r²SCAN gives ScPd6In [No. 123] a cell volume per atom of 15.8 Å^3/atom. r²SCAN gives TlUVO6 [No. 5] a cell volume per atom of 18.5 Å^3/atom.